When P on In's site in zinc-blende InP (F-43m) (charge 0) is calculated with r²SCAN (remark: such values missed their lab check, which had only other elements; one k-point can split like atoms by about 0.3 eV), the In 3d binding-energy shift from the defect-free crystal in the initial-state approximation (average of 3 atoms 4.7 Å from the defect center) is -0.25 eV.

When the (Oᵢ–Hᵢ) defect complex in cubic In₂O₃ (defect charge of -1) is calculated with r²SCAN (remark: such values missed their lab check, which had only other elements), the In 3d binding-energy shift from the defect-free crystal in the initial-state approximation (average of 3 atoms 2.3 Å from the defect center) is -0.48 eV, the In 3d binding-energy shift from the defect-free crystal in the initial-state approximation (average of 3 atoms 3.1 Å from the defect center) is -0.41 eV and the In 3d binding-energy shift from the defect-free crystal in the initial-state approximation (average of 3 atoms 4.3 Å from the defect center) is -0.51 eV.

When the point defect Y_Ga in CuAu-I ordered InGaAs₂ (P4̄m2) (alternating In and Ga (001) planes (real alloy largely random), charge state 0) is calculated with r²SCAN (remark: such values missed their lab check, which had only other elements; one k-point can split like atoms by about 0.3 eV), the In 3d binding-energy shift from the defect-free crystal in the initial-state approximation (average of 8 atoms 4.2 Å from the defect center) is 0.01 eV and the Ga 2p binding-energy shift from the defect-free crystal in the initial-state approximation (average of 4 atoms 4.3 Å from the defect center) is -0.08 eV.